Computed values

HfTaN (hafnium tantalum nitride) (space group P4/nmm), (001) surface plane by r2SCAN meta-GGA -> vacuum work function 2.96 eV